Relaxed structures from a DFT study of Si on Ga's site at the Ga core of the 90° Shockley partial in GaP (F-43m)

They can include metastable forms and reference structures, such as a clean host or a free molecule. Learned potentials proposed many of the starting structures, and made any amorphous part.

The defect in the dipole's cell (Ga287P288Si, net moment 1 μB), relaxed in r2SCAN:
576
Lattice="18.8726 -18.9398 0.0166 21.1277 18.9398 -0.0294 0 0 15.4207" pbc="T T T"
P 19.64 -16.178 0.019
Ga 21.839 -15.377 0.019
P 15.07 -13.015 0.02
P 21.744 -13.017 0.011
Ga 17.3 -12.224 0.019
P 10.56 -9.863 0.028
P 17.274 -9.856 0.013
Ga 12.801 -9.054 0.007
Ga 19.504 -9.071 0.009
P 19.542 -6.707 0.007
Ga 28.354 -5.987 0.012
Ga 8.271 -5.878 0.023
Ga 15.102 -5.903 0.004
Ga 21.771 -5.916 0
P 21.894 -3.551 -0.004
P 28.395 -3.639 -0.003
P 34.81 -3.616 0.014
P 8.185 -3.507 0.018
P 15.229 -3.54 -0.001
Ga 3.655 -2.756 0.021
Ga 17.501 -2.755 0
P 17.837 -0.405 0.002
Ga 1.061 0.398 0.022
Ga 7.579 0.417 0.04
P 34.075 2.71 0.015
P 20.34 2.761 -0.007
P 13.821 2.881 -0.003
Ga 16.015 3.613 -0.002
Ga 22.583 3.561 -0.012
Ga 36.296 3.557 0.003
P 22.687 5.923 -0.005
P 29.434 5.86 0.031
P 16.075 5.953 0.003
Ga 18.282 6.728 -0.005
Ga 24.93 6.702 0
Ga 31.682 6.678 0.011
P 18.295 9.08 0.001
P 24.96 9.071 0
Ga 13.876 9.823 0.022
Ga 20.506 9.871 -0.005
Ga 27.197 9.863 0.012
P 20.464 12.23 -0.006
P 27.171 12.237 -0.001
Ga 16.035 12.976 0.001
Ga 22.678 13.02 -0.008
P 22.569 15.381 -0.014
Ga 18.107 16.162 -0.008
P 3.317 -0.399 0.067
Ga 29.426 3.465 0.077
P 13.844 12.166 0.061
Ga 30.592 -2.884 0.172
Ga 13.415 0.582 0.232
P 31.103 -0.639 0.582
Ga 11.188 0.593 1.269
P 11.77 -3.417 1.783
P 33.328 -0.507 1.816
P 10.556 2.824 1.818
P 16.321 -16.173 1.95
Ga 18.534 -15.373 1.949
P 18.427 -13.013 1.943
P 25.041 -12.979 1.914
Ga 20.641 -12.225 1.939
P 13.909 -9.866 1.941
P 20.61 -9.864 1.934
P 27.222 -9.868 1.907
Ga 16.153 -9.07 1.943
Ga 22.822 -9.07 1.931
Ga 29.442 -9.137 1.923
P 29.433 -6.806 1.926
P 16.194 -6.695 1.945
P 22.851 -6.714 1.928
P 9.451 -6.631 1.945
Ga 18.442 -5.914 1.936
Ga 25.068 -5.942 1.921
Ga 11.708 -5.813 1.874
P 25.156 -3.582 1.916
P 18.57 -3.548 1.939
Ga 27.371 -2.829 1.919
Ga 14.126 -2.698 1.905
Ga 20.82 -2.748 1.922
P 27.668 -0.469 1.861
P 21.143 -0.395 1.905
Ga 23.412 0.402 1.85
Ga 37.765 0.404 1.914
P 4.069 2.762 1.927
P 17.045 2.763 1.925
P 23.701 2.756 1.905
Ga 25.986 3.515 1.91
Ga 6.23 3.618 1.903
Ga 19.261 3.561 1.923
Ga 12.719 3.675 1.898
P 32.796 5.826 1.931
P 19.362 5.921 1.923
P 26.058 5.892 1.921
P 12.766 5.999 1.921
Ga 8.37 6.734 1.867
Ga 14.983 6.725 1.93
Ga 21.584 6.718 1.923
P 14.985 9.065 1.944
P 21.615 9.081 1.924
P 28.337 9.063 1.94
Ga 17.187 9.857 1.929
Ga 23.842 9.873 1.925
P 17.145 12.209 1.929
P 23.813 12.24 1.923
Ga 19.343 13.009 1.923
Ga 26.042 13.044 1.928
P 19.233 15.365 1.914
Ga 21.424 16.169 1.912
P 21.125 18.531 1.912
Ga 13.911 -12.258 1.951
Ga 9.441 -9.032 1.956
Ga 31.624 -6.019 2.026
P 4.829 -3.528 1.953
Ga 33.74 -2.812 1.951
Ga 7.06 -2.687 1.988
P 14.641 -0.384 1.984
Ga 4.461 0.409 1.981
Ga 16.839 0.4 1.952
P 30.498 2.633 2.047
Ga 32.852 3.41 1.952
Ga 28.316 6.668 1.963
P 31.583 -3.686 2.123
P 6.761 -0.327 2.096
Ga 29.85 0.331 2.285
P 11.305 -0.351 3.5
Ga 26.589 0.378 3.742
Ga 34.43 0.374 3.728
Ga 26.118 -9.114 3.84
P 26.118 -6.776 3.846
P 12.811 -6.626 3.837
Ga 28.338 -6.086 3.85
P 28.333 -3.769 3.833
P 21.888 -3.556 3.85
Ga 24.114 -2.77 3.841
Ga 10.747 -2.644 3.768
P 24.381 -0.412 3.82
P 36.709 -0.408 3.838
P 13.744 2.766 3.81
P 20.349 2.762 3.847
P 7.283 2.888 3.841
Ga 15.954 3.55 3.845
Ga 22.594 3.557 3.837
Ga 36.303 3.556 3.845
Ga 9.477 3.66 3.767
P 22.697 5.924 3.844
P 9.471 5.996 3.789
Ga 11.676 6.75 3.846
Ga 18.26 6.701 3.85
Ga 24.94 6.711 3.845
P 24.977 9.088 3.848
P 20.457 12.219 3.85
Ga 22.67 13.012 3.848
P 22.556 15.371 3.841
Ga 18.136 16.175 3.844
P 19.649 -16.176 3.875
Ga 21.85 -15.378 3.875
P 15.075 -13.017 3.874
P 21.746 -13.021 3.865
Ga 17.304 -12.226 3.87
Ga 23.947 -12.226 3.857
P 10.559 -9.867 3.878
P 17.278 -9.86 3.866
P 23.909 -9.876 3.854
Ga 19.507 -9.074 3.862
Ga 12.791 -9.024 3.858
P 19.545 -6.711 3.86
Ga 15.079 -5.872 3.869
Ga 21.77 -5.917 3.854
Ga 8.335 -5.777 3.878
P 34.843 -3.603 3.869
P 15.176 -3.501 3.877
P 8.357 -3.361 3.881
Ga 3.636 -2.766 3.871
Ga 17.469 -2.737 3.864
P 3.316 -0.405 3.865
P 17.822 -0.389 3.916
Ga 1.083 0.403 3.851
Ga 13.518 0.389 3.884
Ga 20.08 0.405 3.862
P 27.077 2.708 3.863
P 34.075 2.729 3.863
P 29.431 5.847 3.913
P 16.047 5.91 3.855
Ga 31.682 6.671 3.86
P 11.669 9.082 3.85
P 18.285 9.059 3.852
Ga 13.887 9.82 3.877
Ga 20.496 9.859 3.852
Ga 27.218 9.898 3.859
P 13.868 12.155 3.909
P 27.219 12.288 3.85
Ga 16.049 12.986 3.862
Ga 29.415 3.449 3.966
Ga 30.455 -2.917 4.059
Ga 7.729 0.584 4.108
P 29.894 -0.61 4.594
Ga 9.951 0.583 5.157
P 27.819 -0.607 5.49
Ga 27.352 -2.912 5.744
P 33.471 -0.449 5.695
P 10.528 2.826 5.672
Ga 12.728 3.583 5.744
Ga 8.373 6.738 5.731
P 16.315 -16.175 5.806
Ga 18.533 -15.378 5.805
P 18.425 -13.016 5.8
P 25.042 -12.979 5.795
Ga 13.946 -12.21 5.798
Ga 20.642 -12.229 5.795
P 20.608 -9.868 5.791
P 27.224 -9.859 5.769
P 13.923 -9.832 5.787
Ga 16.165 -9.058 5.791
Ga 22.822 -9.077 5.782
Ga 29.439 -9.112 5.794
Ga 9.439 -9.033 5.804
P 29.435 -6.777 5.799
P 16.203 -6.691 5.785
P 22.847 -6.722 5.782
P 9.448 -6.635 5.803
Ga 25.066 -5.963 5.775
Ga 18.448 -5.912 5.786
Ga 11.703 -5.816 5.783
P 4.802 -3.557 5.792
P 18.575 -3.551 5.781
P 25.139 -3.61 5.772
P 11.755 -3.422 5.778
Ga 20.822 -2.752 5.777
Ga 33.744 -2.813 5.785
Ga 7.017 -2.702 5.789
Ga 14.076 -2.676 5.824
P 21.14 -0.399 5.786
Ga 4.296 0.399 5.829
Ga 16.671 0.408 5.833
Ga 23.371 0.416 5.761
Ga 37.8 0.406 5.751
P 4.066 2.767 5.789
P 17.021 2.759 5.779
P 23.681 2.767 5.773
Ga 19.251 3.55 5.771
Ga 25.95 3.549 5.763
Ga 32.937 3.54 5.805
Ga 6.24 3.615 5.787
P 12.757 5.935 5.759
P 19.357 5.914 5.776
P 26.045 5.915 5.78
P 32.844 5.912 5.789
Ga 14.967 6.703 5.783
Ga 21.582 6.708 5.772
Ga 28.302 6.692 5.813
P 14.981 9.05 5.8
P 21.611 9.071 5.777
P 28.331 9.078 5.793
Ga 17.187 9.84 5.78
Ga 23.838 9.859 5.776
P 17.155 12.19 5.779
P 23.804 12.224 5.774
Ga 19.349 13.009 5.779
Ga 26.029 13.023 5.773
P 19.244 15.368 5.773
Ga 21.438 16.175 5.775
P 21.177 18.542 5.772
Ga 31.641 -6.029 5.851
P 31.611 -3.69 5.921
P 6.483 -0.386 5.861
P 14.368 -0.323 5.946
P 30.698 2.696 5.91
Ga 31.316 0.396 6.181
P 9.799 -0.367 7.371
Ga 10.4 -2.661 7.617
P 24.538 -0.408 7.617
Ga 26.848 0.384 7.55
Ga 34.542 0.366 7.594
Ga 9.49 3.639 7.605
P 19.649 -16.175 7.737
Ga 21.848 -15.375 7.73
P 15.073 -13.01 7.729
P 21.753 -13.013 7.723
Ga 17.304 -12.22 7.727
Ga 23.947 -12.19 7.713
P 10.558 -9.855 7.736
P 17.276 -9.853 7.722
P 23.924 -9.841 7.711
Ga 19.506 -9.069 7.717
Ga 26.14 -9.073 7.698
Ga 12.798 -9.042 7.719
P 12.834 -6.657 7.699
P 19.544 -6.705 7.715
P 26.162 -6.72 7.705
Ga 28.38 -5.962 7.721
Ga 8.264 -5.878 7.73
Ga 15.097 -5.897 7.715
Ga 21.773 -5.914 7.709
P 28.443 -3.597 7.71
P 34.834 -3.639 7.705
P 8.178 -3.514 7.728
P 15.22 -3.535 7.709
P 21.895 -3.549 7.704
Ga 3.661 -2.757 7.735
Ga 17.491 -2.753 7.712
Ga 24.128 -2.756 7.691
P 17.815 -0.402 7.716
P 36.756 -0.418 7.684
Ga 20.052 0.407 7.695
P 27.115 2.732 7.663
P 34.085 2.714 7.725
P 7.337 2.776 7.691
P 20.334 2.762 7.703
P 13.812 2.885 7.7
Ga 16.007 3.611 7.708
Ga 22.578 3.563 7.698
Ga 36.309 3.564 7.711
P 22.684 5.923 7.705
P 29.434 5.862 7.737
P 9.466 5.974 7.652
P 16.075 5.952 7.711
Ga 11.677 6.719 7.681
Ga 18.281 6.727 7.706
Ga 24.926 6.702 7.709
Ga 31.68 6.688 7.715
P 11.672 9.053 7.692
P 18.296 9.079 7.712
P 24.957 9.07 7.71
Ga 13.881 9.821 7.728
Ga 20.507 9.869 7.707
Ga 27.193 9.862 7.72
P 20.467 12.228 7.708
P 27.166 12.234 7.708
Ga 16.051 12.955 7.704
Ga 22.682 13.019 7.705
P 22.574 15.379 7.703
Ga 18.127 16.153 7.7
P 3.332 -0.399 7.802
Ga 1.085 0.402 7.759
Ga 7.6 0.395 7.756
Ga 29.426 3.469 7.779
P 13.853 12.164 7.767
Ga 30.667 -2.891 7.908
Ga 13.391 0.589 7.96
P 31.27 -0.599 8.427
Ga 11.151 0.614 9.003
P 33.321 -0.594 9.373
P 11.761 -3.395 9.517
P 27.691 -0.463 9.543
P 10.555 2.852 9.521
P 25.045 -12.987 9.628
Ga 20.643 -12.223 9.647
P 13.908 -9.864 9.648
P 20.612 -9.862 9.643
P 27.221 -9.865 9.623
Ga 22.825 -9.068 9.638
Ga 29.442 -9.141 9.632
P 29.432 -6.809 9.637
P 22.856 -6.711 9.635
Ga 18.442 -5.914 9.644
Ga 25.074 -5.939 9.629
Ga 11.705 -5.799 9.599
P 25.165 -3.577 9.62
P 18.57 -3.548 9.645
Ga 33.751 -2.916 9.646
Ga 27.38 -2.824 9.627
Ga 14.124 -2.7 9.622
Ga 20.818 -2.748 9.628
P 21.141 -0.394 9.61
Ga 23.409 0.405 9.556
Ga 37.754 0.409 9.63
P 4.076 2.763 9.641
P 17.042 2.762 9.636
P 23.7 2.758 9.613
Ga 32.84 3.428 9.647
Ga 25.984 3.518 9.618
Ga 6.24 3.607 9.593
Ga 19.26 3.561 9.635
Ga 12.722 3.686 9.6
P 32.793 5.837 9.635
P 19.36 5.922 9.636
P 26.057 5.894 9.63
P 12.768 6.006 9.629
Ga 8.37 6.739 9.578
Ga 14.986 6.725 9.638
Ga 21.583 6.717 9.635
P 21.614 9.08 9.637
P 28.336 9.066 9.648
Ga 17.19 9.854 9.641
Ga 23.842 9.872 9.637
P 17.147 12.205 9.645
P 23.814 12.239 9.636
Ga 19.345 13.006 9.636
Ga 26.043 13.042 9.639
P 19.233 15.363 9.631
Ga 21.425 16.169 9.626
P 21.113 18.53 9.632
P 16.325 -16.17 9.661
Ga 18.54 -15.37 9.661
P 18.427 -13.011 9.653
Ga 13.912 -12.254 9.657
Ga 16.153 -9.069 9.651
Ga 9.441 -9.028 9.666
P 16.194 -6.695 9.652
P 9.451 -6.628 9.654
Ga 31.629 -6.056 9.738
P 4.831 -3.529 9.668
Ga 7.062 -2.689 9.694
P 14.617 -0.384 9.71
Ga 4.471 0.411 9.712
Ga 16.824 0.4 9.674
Ga 28.314 6.672 9.669
P 14.987 9.064 9.653
P 6.778 -0.325 9.828
P 30.488 2.652 9.76
P 31.587 -3.722 9.858
Ga 29.849 0.356 10.036
P 11.264 -0.306 11.31
Ga 26.602 0.375 11.438
Ga 9.475 3.668 11.449
P 12.815 -6.631 11.547
P 28.325 -3.774 11.542
Ga 24.114 -2.769 11.543
Ga 10.719 -2.645 11.501
P 24.39 -0.411 11.518
P 36.596 -0.414 11.496
Ga 34.291 0.378 11.474
P 13.748 2.773 11.516
Ga 36.295 3.548 11.549
Ga 22.596 3.557 11.547
P 9.473 5.996 11.506
P 19.649 -16.175 11.587
Ga 21.849 -15.374 11.583
P 15.066 -13.024 11.581
P 21.743 -13.019 11.575
Ga 17.299 -12.231 11.578
Ga 23.943 -12.226 11.563
P 10.559 -9.866 11.588
P 17.276 -9.864 11.574
P 23.906 -9.876 11.564
Ga 19.505 -9.077 11.57
Ga 26.115 -9.114 11.553
Ga 12.792 -9.029 11.569
P 26.114 -6.776 11.557
P 19.545 -6.714 11.567
Ga 28.335 -6.092 11.562
Ga 15.084 -5.878 11.579
Ga 21.77 -5.918 11.561
Ga 8.336 -5.789 11.59
P 21.888 -3.557 11.553
P 34.827 -3.611 11.601
P 15.185 -3.506 11.585
P 8.348 -3.371 11.595
Ga 3.633 -2.767 11.583
Ga 17.477 -2.74 11.573
P 3.303 -0.407 11.579
P 17.831 -0.392 11.623
Ga 1.068 0.403 11.567
Ga 13.527 0.408 11.62
Ga 20.087 0.405 11.57
P 27.076 2.709 11.57
P 34.048 2.733 11.558
P 20.351 2.762 11.557
P 7.287 2.897 11.557
Ga 15.963 3.553 11.558
P 16.046 5.911 11.566
P 22.698 5.923 11.556
P 29.426 5.859 11.621
Ga 11.678 6.747 11.555
Ga 18.26 6.702 11.564
Ga 24.941 6.71 11.557
Ga 31.68 6.673 11.571
P 11.666 9.077 11.562
P 18.283 9.06 11.567
P 24.978 9.086 11.56
Ga 13.887 9.806 11.589
Ga 20.495 9.859 11.565
Ga 27.219 9.895 11.57
P 13.866 12.138 11.628
P 20.455 12.219 11.564
P 27.219 12.286 11.562
Ga 16.043 12.973 11.579
Ga 22.669 13.011 11.56
P 22.553 15.37 11.555
Ga 18.115 16.17 11.551
Ga 29.404 3.468 11.681
Ga 30.444 -2.926 11.782
Ga 7.716 0.609 11.845
P 29.864 -0.616 12.274
Si 9.956 0.617 12.906
P 27.805 -0.619 13.196
P 33.394 -0.449 13.447
Ga 37.715 0.398 13.445
P 10.509 2.784 13.365
Ga 8.368 6.735 13.446
P 16.299 -16.177 13.51
Ga 18.522 -15.383 13.511
P 18.416 -13.02 13.509
P 25.036 -12.974 13.505
Ga 13.944 -12.218 13.51
Ga 20.634 -12.232 13.504
P 20.602 -9.871 13.5
P 27.219 -9.865 13.482
P 13.924 -9.841 13.494
Ga 16.166 -9.063 13.501
Ga 22.815 -9.08 13.49
Ga 29.435 -9.12 13.506
Ga 9.442 -9.039 13.517
P 29.424 -6.788 13.512
P 16.207 -6.697 13.494
P 22.84 -6.725 13.49
P 9.452 -6.64 13.515
Ga 25.057 -5.967 13.486
Ga 18.452 -5.915 13.495
Ga 11.709 -5.832 13.494
P 4.801 -3.559 13.503
P 18.581 -3.554 13.49
P 25.123 -3.614 13.478
P 11.771 -3.434 13.478
Ga 27.335 -2.926 13.454
Ga 20.828 -2.754 13.486
Ga 33.709 -2.809 13.516
Ga 7.017 -2.715 13.502
Ga 14.097 -2.681 13.533
P 21.153 -0.401 13.491
Ga 4.293 0.406 13.528
Ga 16.696 0.407 13.544
Ga 23.386 0.413 13.468
P 4.063 2.771 13.497
P 17.028 2.76 13.49
P 23.684 2.765 13.482
Ga 25.953 3.544 13.477
Ga 32.917 3.533 13.525
Ga 6.232 3.626 13.503
Ga 12.747 3.559 13.46
Ga 19.258 3.551 13.482
P 12.742 5.915 13.471
P 19.359 5.914 13.488
P 26.048 5.912 13.491
P 32.841 5.905 13.498
Ga 14.96 6.69 13.497
Ga 21.584 6.708 13.484
Ga 28.302 6.693 13.529
P 14.973 9.039 13.515
P 21.613 9.071 13.488
P 28.331 9.078 13.505
Ga 17.18 9.838 13.495
Ga 23.84 9.859 13.488
P 17.144 12.192 13.501
P 23.805 12.224 13.485
Ga 19.339 13.011 13.489
Ga 26.031 13.021 13.485
P 19.227 15.374 13.483
Ga 21.422 16.177 13.481
P 21.116 18.54 13.46
Ga 31.63 -6.04 13.563
P 31.587 -3.708 13.637
P 6.489 -0.391 13.569
P 30.676 2.706 13.611
P 14.397 -0.328 13.656
Ga 31.205 0.394 13.898
P 9.796 -0.347 15.005
Ga 10.417 -2.686 15.298
P 24.543 -0.411 15.331
Ga 26.858 0.377 15.273
Ga 9.48 3.615 15.343
Ga 23.936 -12.191 15.424
P 23.913 -9.846 15.42
Ga 26.128 -9.084 15.409
P 12.842 -6.673 15.404
P 26.141 -6.737 15.416
Ga 24.126 -2.758 15.405
P 36.717 -0.415 15.4
Ga 34.478 0.346 15.39
Ga 20.07 0.406 15.402
P 27.116 2.727 15.377
P 7.319 2.787 15.407
P 9.468 5.955 15.357
Ga 11.676 6.713 15.398
P 11.668 9.048 15.404
